1. Ge2Bi2S5 [P-3m1]: rVV10 (remark: doubtful) hole mass (harmonic mean over directions) 0.354 m_e
2. W5V3 (110) [P4/mmm], 6.5 Å film: r2SCAN+SOC (remark: doubtful: it includes the strain energy of another functional's geometry) surface energy 3.43 J/m²
3. ordered Sn0.375Ge0.625Se0.125Te0.875 [P1], Te-site S (site 2 of 7), 1 in 14: GGA-PBEsol lattice constant a 4.213 Å, lattice constant b 7.508 Å, lattice constant c 13.97 Å, mean distance from the doped site to its 6 nearest neighbours 2.945 Å, change in volume per atom -0.964 %
4. GaPdMg [P-62m]: GGA-PBEsol density of states within about 0.4 eV of the Fermi level 0.368 states/eV per atom
5. CsRbS2 [Imm2]: r²SCAN lattice constant a 5.092 Å, lattice constant b 7.242 Å, lattice constant c 8.791 Å
6. Al7Cu2Y2La [C2/m], neutral La-on-Cu antisite defect, 36-atom cell, from the pure elements: SG4 (remark: doubtful: it includes the strain energy of another functional's geometry) defect formation energy 2.84 eV
7. ordered Mg0.75Cd0.25S [P-43m], S-site Se, 1 in 16: r²SCAN calculated widest gap near the Fermi level 3.163 eV, calculated gap between filled and empty levels 3.163 eV
8. W2TaS5Se [Cm]: HSE06+D3(BJ) energy of formation -1.03 eV per atom
9. SnPb3O [Pm-3m]: optPBE-vdW density of states within about 0.4 eV of the Fermi level 0.302 states/eV per atom
10. AlCr2 (10-10) [P-3m1], 3.5 Å film: HISS (remark: doubtful: it includes the strain energy of another functional's geometry) surface energy 3.30 J/m²
11. Bi2Ti (010) [Fddd], 5.1 Å film: GGA-PBEsol work function 4.04 eV
12. ZrSnSe4 [P21/m]: PET-OMAD-S+D3(BJ) (machine-learned potential) energy of formation -0.81 eV per atom
13. PdMnTe2 [R3m], Te-site P (next to 3 Mn and 1 Pd), 1 in 14: HSEsol net spin moment of the cell 24.16 μB, largest spin moment on one atom 4.342 μB
14. A15 SnNb3 [Pm-3n], Sn-site Na, 25% Na: HSE06 density of states within about 0.4 eV of the Fermi level 0.884 states/eV per atom
15. SrI2 [Pbca], Cl substituting for I (3-fold site), 1 in 16: HSE06 lattice constant a 7.968 Å, lattice constant b 15.48 Å, lattice constant c 8.218 Å, mean distance from the doped site to its 3 nearest neighbours 3.010 Å, change in volume per atom -1.801 %
16. HfZr7Fe2Ni2As4 [Cm]: r²SCAN density of states within about 0.4 eV of the Fermi level 0.712 states/eV per atom, energy of mixing from Zr4FeNiAs2 and Hf4FeNiAs2 in the Pm structure -3.592 meV/atom
17. ordered Cd0.2Hg0.6Zn0.2Se (100) [Imm2], 8.5 Å film: r²SCAN mean distance to the nearest neighbour 2.548 Å, distance between the film's outermost nuclei 7.046 Å, shortest distance between two atoms 2.404 Å
18. BiSn2Ag [P2_1/m], Sn-site In, 1 in 12: GGA-PBEsol substitution energy 0.06 eV
19. Yb3InC [Pm-3m]: GGA-PBEsol density of states within about 0.4 eV of the Fermi level 5.235 states/eV per atom
20. Co2RhMgC [Pmmm], Mg-site Li, 1 in 6: HSE06 density of states within about 0.4 eV of the Fermi level 0.288 states/eV per atom, spin polarisation near the Fermi level -11.10 %, net spin moment of the cell 18.22 μB, largest spin moment on one atom 1.833 μB
21. Ti3Zr4N7 [P-1], neutral Ti-on-Zr antisite defect (site 1 of 2), 28-atom cell: GGA-PBEsol density of states within about 0.4 eV of the Fermi level 0.391 states/eV per atom
22. Ir2ZrCa [P4/mmm], neutral Ca vacancy defect, 32-atom cell: HSE06 density of states within about 0.4 eV of the Fermi level 0.305 states/eV per atom
23. MgCdSSe [Pmn21], (100) surface, 4.2 Å film: MGGAC ionization potential 6.81 eV
24. Ga4Te2SeS, neutral Ga vacancy (site 7 of 8) in a sheet, 32-atom cell: r²SCAN (remark: doubtful) work function 5.67 eV
25. PtCo2 [I4_1/amd]: N12 density of states within about 0.4 eV of the Fermi level 1.226 states/eV per atom, spin polarisation near the Fermi level -53.90 %, largest spin moment on one atom 1.687 μB
26. Mg6Pt5Ag [P2/m]: r²SCAN shortest distance between two atoms 2.714 Å
27. Cd2P2O7 [P-1], neutral O vacancy (site 1 of 7), 44-atom cell: r2SCAN+D3(BJ)-ATM calculated widest gap near the Fermi level 3.075 eV, calculated gap between filled and empty levels 3.075 eV
28. CuRuO4 [Pnc2], neutral Cu-on-Ru antisite defect, 24-atom cell, from the pure elements: HSE06 (remark: doubtful: it includes the strain energy of another functional's geometry) defect formation energy 4.69 eV
29. Ag2CuAl2 [R3m]: WC calculated band gap 0.00 eV
30. CaSnO3, (110) film, about 12 Å thick (on the ordered crystal's own axes), with Ba for the outermost Ca: r²SCAN (remark: doubtful: the cells may differ in a second way, such as a distortion that only some of them made, so their differences needn't come from the stated change) calculated smallest direct gap 2.763 eV
31. Zr6AlGa2N3 [C2/m]: HSE06 volume 16.0 Å³ per atom
32. La3AuGa2 [P4/mmm], (110) surface, 10.6 Å film: r²SCAN surface energy 0.81 J/m²